Formula  Symmetry  Functional  Enthalpy of formation [eV/atom]
Sr3Y2Sb4  No. 1  r2SCAN+rVV10  -1.26